polar orthorhombic (Pca21) HfO2 with uncompensated vacancies on 3.12% of the O sites ((111) film at +2% biaxial strain, Hf32O62 cell, uniform polarization reversal through the tetragonal structure) was studied in r²SCAN+rVV10 (remark: the tetragonal structure is distorted), where its transition-state volume per cation equals 33.58 Å3 and its theoretical band-gap energy (at the transition state) equals 1.68 eV.

Within LC-ωPBE-D3(BJ)/SMD//B3LYP-D4 with no outer waters, the reaction of [Ce(H2PO4)(H2O)8]³⁺ with H2PO4⁻ in water to give [Ce(H2PO4)2(H2O)7]²⁺ and H2O (ligand, in any protonation state: phosphate) (remark: the same calculation in ωB97M-V/SMD missed its lab check; the method's mean absolute error on like measurements is 10.4 log units) is found to have a log₁₀ K_bind (25 °C) of 13.7.

ferroelectric orthorhombic (Pca2_1) Hf0.5Zr0.5O2(111) sandwiched between short-circuited Pt(111) electrodes (6 cation planes thick, ordered alloy, fcc Pt strained to fit the film, abrupt single-domain model, polarization counted from cubic fluorite, with Ta in place of all the outermost cations and 1/2 O added for each outermost cation at its top interface) was studied in RPBE on r²SCAN+rVV10 geometries (remark: not checked against measurements; an electrode reconstructed), where its up-minus-down polarization difference in n-type SBH, averaged over both electrodes equals 0.07 eV and its up-polarity energy with respect to down polarity equals 0.00 J/m2.

A Zn atom (neighbours O at 1.85, 1.90 and 1.95 Å; nearest metal Zn at 2.87 Å; 2.6 Å from the defect) at an O vacancy (charge +2; the missing O was bonded to 2 Ga and 2 Zn; nearest metals Zn at 2.1 Å, Ga at 2.2 Å, Ga at 2.5 Å, Zn at 2.6 Å and Zn at 3.1 Å) in amorphous Ga-Zn oxide (Ga:Zn = 1:2) was studied in DFT (r2SCAN) (remark: such values missed their lab check; a learned potential made the glass; includes a lasting rearrangement of the glass), where its nuclear quadrupole coupling constant C_Q of ⁶⁷Zn equals 50.7 MHz and its EFG asymmetry parameter η equals 0.65.

Within hybrid DFT (HSE06), a pair made of O-site F and O-site Cl in m-ZrO2 (charge -1, spin 1/2, on the O site with 3 Zr at a mean 2.09 Å and the O site with 3 Zr at a mean 2.09 Å, about C1 symmetry, nucleus: Zr with 7 O at 2.06 to 2.29 Å, 3.26 Å from the atom with the most spin) (remark: this charge is never the stable one) is found to have a N↑ − N↓ in the atom's Voronoi cell of 0.080 electrons, a local s-channel spin population (PAW-sphere projection) of 0.005 electrons and a d-orbital spin population in the atom's PAW sphere of 0.055 electrons.

Within PW6B95-D3(BJ)//ωB97X-D3(BJ), the gas-phase protolysis TaH2Cp2F + HF → TaHCp2F2 + H2 (remark: the same calculation in ωB97M-V missed its lab check on transition metals' reaction enthalpies) is found to have a reaction enthalpy ΔHr (298 K) of -94.6 kJ/mol.

Within PBEsol at r²SCAN's lattice, Mg on Hf's site next to Si on Hf's site in HfO2 (Pca21) (charge -2, C1 symmetry, local vibrational mode: the 2nd highest of 2, mainly a stretch of O-Si) (remark: its lab check passed, but had no case like this; the structure may be metastable in r2SCAN; may lie within the host's longitudinal optical band) is found to have an ω_harm of 782 1/cm.

A C atom (in C6O5W; bonded to W, and to N of the surface) of reacted W(CO)6 (split into C6O5W (on Ga and N) and O (on Ga)) on clean (10-10)-oriented GaN surface (adsorption density 1.01 nm⁻²) was studied in r²SCAN on r²SCAN+rVV10 geometries (remark: other products may be lower), where its Bader atomic charge q(C) in the electronic ground state equals 0.66 e.